{"formula": "half-Heusler ZnNaAs(111) surface", "xc": "r2SCAN+rVV10", "remark": "may be polar", "specific surface energy [J/m^2]": 0.49}
{"formula": "HfO2: monoclinic HfO2 with 1 C, 1 F and 3 H added, and 1 O removed, structure fc10a5", "xc": "PBEsol", "energy difference ΔE with respect to the starting configuration [eV]": -3.89}
{"formula": "TlCuZrSe3", "sg": "Cmcm", "xc": "r2SCAN", "V/N [A^3/atom]": 24.1}
{"formula": "CaN₂H₄", "sg": "I-42d", "xc": "HSE06", "calculated electronic band gap [eV]": 4.00}
{"formula": "Ca₃PH₂Br", "sg": "P4/mmm", "xc": "r2SCAN", "magnetic moment per atom [Bohr magnetons per atom]": 0.00}
{"formula": "ordered Ba₀.₅Ca₀.₅NiSi", "sg": "Pmc2₁", "xc": "r2SCAN", "E_form [eV atom⁻¹]": -0.53}
{"formula": "IrSr₂B", "sg": "P-3m1", "xc": "r2SCAN", "V/N [A^3/atom]": 23.4}
{"formula": "CsLiO2", "sg": "Cmme", "xc": "r2SCAN+rVV10", "V/N [A^3/atom]": 15.3}
{"formula": "AlBaGeH", "sg": "P3m1", "xc": "r2SCAN+rVV10", "volumetric mass density [g/cm³]": 4.65, "formation energy with respect to competing phases [meV/atom]": -94, "E_coh per atom [eV atom⁻¹]": 3.75}
{"formula": "TcTa", "sg": "Pm-3m", "xc": "PBE", "volumetric mass density [g/cm³]": 14.33, "formation energy with respect to competing phases [meV/atom]": -153, "E_coh per atom [eV atom⁻¹]": 8.01, "Fermi-level density of states [per eV per atom]": 0.24}
{"formula": "LaAgOS", "sg": "P4/nmm", "experiment": "density = 6.3 g/cm³ (directly measured, not from X-ray cell, measured density)", "xc": "r2SCAN+rVV10", "volumetric mass density [g/cm³]": 6.62, "formation energy with respect to competing phases [meV/atom]": -28, "E_coh per atom [eV atom⁻¹]": 5.59}
{"formula": "NiYB₄", "sg": "Cmmm", "xc": "r2SCAN", "V/N [A^3/atom]": 9.6}